## wurtzite GaN [P63mc], Li on Ga's site next to interstitial Be, net spin 1 μB at charge +1 and 0 μB at charge 0
DFT-HSE06 results
remark: it has rearranged away from the named sites; the same atoms are lower as another defect; from an extrapolated curve; such barriers missed their lab check, and real ones can be far lower
activation barrier for capture of an electron at charge +1, Marcus model: 2.31 eV
Marcus barrier for valence-band hole capture by the 0 charge state: 0.06 eV

## diamond cubic silicon, (C_Si + Co_i) complex, total magnetic moment 2 μB for q = +1 and 1 μB for q = 0
DD-r2SCAN results
remark: the pair isn't bound at some charges; such barriers missed their lab check, and real ones can be far lower
activation barrier for capture of an electron at charge +1, Marcus model: 0.15 eV
Marcus barrier for valence-band hole capture by the 0 charge state: 0.00 eV

## beta-gallia, (Mg_Ga + V_Ga) complex, on Ga bonded to 4 O at 1.84 Å on average and Ga bonded to 6 O at 2.00 Å on average, magnetization 2 μB per cell at charge -2 and 1 μB per cell at charge -3, not the lowest-energy form at charge -2
HISS results
remark: the pair isn't bound at some charges; an unsure charge correction; the host also self-traps holes; its two charges lie on unlike sites; such barriers missed their lab check, and real ones can be far lower
Marcus barrier for valence-band hole capture by the -3 charge state: 0.12 eV

## HZO [Pc], V_Hf, total magnetic moment 1 μB for q = -3 and 0 μB for q = -4
DFT-HSE06 results
remark: one charge is never the lowest (negative U); the carrier changes its orbital on the way; the host also self-traps holes; such barriers missed their lab check, and real ones can be far lower
Marcus barrier for valence-band hole capture by the -4 charge state: 0.01 eV

## zincblende SiGe, Ir_Si, ordered compound, not a random alloy, M_tot(q = 0) = 1 μB, M_tot(q = -1) = 0 μB
DFT-HSE06 results
remark: the same atoms are lower as another defect; the spin is unsure; such barriers missed their lab check, and real ones can be far lower
activation barrier for capture of an electron at charge 0, Marcus model: 0.01 eV
Marcus barrier for valence-band hole capture by the -1 charge state: 0.55 eV

## zincblende cadmium telluride [F-43m], V_Cd, total magnetic moment 1 μB for q = -1 and 0 μB for q = -2
DFT-HSE06 results
remark: one charge is never the lowest (negative U); from an extrapolated curve; such barriers missed their lab check, and real ones can be far lower
activation barrier for capture of an electron at charge -1, Marcus model: 0.84 eV
classical hole capture barrier at charge -2 from the configuration coordinate diagram: 0.11 eV
Marcus barrier for valence-band hole capture by the -2 charge state: 0.05 eV

## α-aluminium oxide [R-3c], N_O, total magnetic moment 1 μB for q = +4 and 0 μB for q = +3
DFT-HSE06 results
remark: it has rearranged away from the named sites; the same atoms are lower as another defect; an unsure charge correction; from an extrapolated curve; such barriers missed their lab check, and real ones can be far lower
Marcus barrier for valence-band hole capture by the +3 charge state: 0.34 eV

## 4H-silicon carbide, (P_Si + V_Si) complex, hexagonal and quasi-cubic Si sites, net spin 3 μB at charge 0 and 2 μB at charge -1, metastable configuration at charge 0
HISS results
remark: the carrier moves to other atoms on the way, and a lower barrier may exist; such barriers missed their lab check, and real ones can be far lower
activation barrier for capture of an electron at charge 0, Marcus model: 0.98 eV

## hexagonal La2O3 [P-3m1], Bi on La's site, net spin 0 μB at charge 0 and 1 μB at charge -1, in a metastable form at charge 0
DFT-r2SCAN results
remark: one charge is never the lowest (negative U); the host also self-traps holes; from an extrapolated curve; such barriers missed their lab check, and real ones can be far lower
Marcus barrier for valence-band hole capture by the -1 charge state: 0.78 eV

## cubic Y2O3 [Ia-3], vacancy of Y, on the Y site with 6 O neighbours at a mean 2.28 Å, net spin 3 μB at charge +2 and 2 μB at charge +1
DFT-HSE06 results
remark: the spin is unsure; the carrier changes its orbital on the way; the host also self-traps holes; such barriers missed their lab check, and real ones can be far lower
Marcus barrier for valence-band hole capture by the +1 charge state: 0.05 eV

## B4 zinc(II) oxide, (In_Zn + V_O) complex, μ_tot(q = +3) = 0 μB, μ_tot(q = +2) = 1 μB, q = +3 in a metastable atomic configuration
DFT-r2SCAN results
remark: one charge is never the lowest (negative U); the pair isn't bound at some charges; one charge would lose its carrier to a band; such barriers missed their lab check, and real ones can be far lower
activation barrier for capture of an electron at charge +3, Marcus model: 0.19 eV
classical hole capture barrier at charge +2 from the configuration coordinate diagram: 0.52 eV
Marcus barrier for valence-band hole capture by the +2 charge state: 0.49 eV

## m-hafnium dioxide, Fe_i, total magnetic moment 3 μB for q = +3 and 4 μB for q = +2
DFT-HSE06 results
remark: a lower electronic state was found; such barriers missed their lab check, and real ones can be far lower
activation barrier for capture of an electron at charge +3, Marcus model: 1.21 eV

## MgO [Fm-3m], Ti on Mg's site, net spin 1 μB at charge +1 and 2 μB at charge 0
DD-r2SCAN results
remark: the carrier changes its orbital on the way; such barriers missed their lab check, and real ones can be far lower
activation barrier for capture of an electron at charge +1, Marcus model: 0.32 eV

## m-zirconium oxide, As_O, O site in a shell of 3 Zr, mean radius 2.09 Å, charge states +1 and 0 with net moments of 0 μB and 1 μB respectively, the +1 state being metastable
HISS results
remark: it has rearranged away from the named sites; a lower electronic state was found; one charge is never the lowest (negative U); the carrier changes its orbital on the way; such barriers missed their lab check, and real ones can be far lower
activation barrier for capture of an electron at charge +1, Marcus model: 0.00 eV

## HfSiO4 [I41/amd], Co on Hf's site, net spin 4 μB at charge -1 and 3 μB at charge -2
HISS results
remark: a real capture probably passes through an excited state; such barriers missed their lab check, and real ones can be far lower
Marcus barrier for valence-band hole capture by the -2 charge state: 0.65 eV

## alpha-quartz SiO2 [P3221], Al on Si's site next to a vacancy of O, net spin 0 μB at charge +1 and 1 μB at charge 0, in a metastable form at charge +1
DD-r2SCAN results
remark: it has rearranged away from the named sites; one charge is never the lowest (negative U); other motions may carry the capture; the carrier changes its orbital on the way; one vibration describes it poorly; such barriers missed their lab check, and real ones can be far lower
activation barrier for capture of an electron at charge +1, Marcus model: 0.32 eV

## diamond (carbon), Se_C, total magnetic moment 0 μB for q = +2 and 1 μB for q = +1
DFT-r2SCAN results
remark: the carrier changes its orbital on the way; such barriers missed their lab check, and real ones can be far lower
activation barrier for capture of an electron at charge +2, Marcus model: 1.00 eV
classical hole capture barrier at charge +1 from the configuration coordinate diagram: 2.25 eV
Marcus barrier for valence-band hole capture by the +1 charge state: 1.39 eV

## β-Si3N4 [P63/m], P on Si's site next to interstitial O, net spin 1 μB at charge 0 and 0 μB at charge -1
HISS results
remark: it has rearranged away from the named sites; such barriers missed their lab check, and real ones can be far lower
Marcus barrier for valence-band hole capture by the -1 charge state: 0.34 eV

## anatase titania, Cr_Ti, total magnetic moment 2 μB for q = 0 and 3 μB for q = -1
DD-r2SCAN results
remark: the carrier changes its orbital on the way; the host also self-traps holes; such barriers missed their lab check, and real ones can be far lower
Marcus barrier for valence-band hole capture by the -1 charge state: 0.13 eV

## IGZO [P2/m], (Sn_In + Zn_Ga) complex, cation-ordered model, 6-fold O-coordinated In site, mean neighbour distance 2.19 Å, spin moment 1 μB at charge +1 and 0 μB at charge 0
DFT-r2SCAN results
remark: one charge would lose its carrier to a band; from an extrapolated curve; such barriers missed their lab check, and real ones can be far lower
activation barrier for capture of an electron at charge +1, Marcus model: 1.55 eV
classical hole capture barrier at charge 0 from the configuration coordinate diagram: 0.12 eV
Marcus barrier for valence-band hole capture by the 0 charge state: 0.12 eV

## tetragonal strontium titanium oxide, Mg_Ti, total magnetic moment 1 μB for q = -1 and 0 μB for q = -2
HISS results
remark: one charge is never the lowest (negative U); depends on the cell's size; may include a distortion of the host itself; from an extrapolated curve; such barriers missed their lab check, and real ones can be far lower
activation barrier for capture of an electron at charge -1, Marcus model: 0.65 eV
classical hole capture barrier at charge -2 from the configuration coordinate diagram: 0.09 eV
Marcus barrier for valence-band hole capture by the -2 charge state: 0.09 eV

## cubic gallium(III) arsenide, (O_As + V_As) complex, μ_tot(q = +2) = 0 μB, μ_tot(q = +1) = 1 μB, q = +2 in a metastable atomic configuration
DFT-r2SCAN results
remark: one charge is never the lowest (negative U); one vibration describes it poorly; such barriers missed their lab check, and real ones can be far lower
activation barrier for capture of an electron at charge +2, Marcus model: 0.08 eV
classical hole capture barrier at charge +1 from the configuration coordinate diagram: 0.06 eV
Marcus barrier for valence-band hole capture by the +1 charge state: 0.04 eV

## w-aluminum nitride, N_i, total magnetic moment 1 μB for q = +2 and 2 μB for q = +1
DFT-r2SCAN results
remark: one charge would lose its carrier to a band; from an extrapolated curve; such barriers missed their lab check, and real ones can be far lower
Marcus barrier for valence-band hole capture by the +1 charge state: 0.24 eV

## zinc-blende GaP [F-43m], Mn on Ga's site, net spin 4 μB at charge 0 and 5 μB at charge -1
DFT-HSE06 results
remark: such barriers missed their lab check, and real ones can be far lower
Marcus barrier for valence-band hole capture by the -1 charge state: 0.08 eV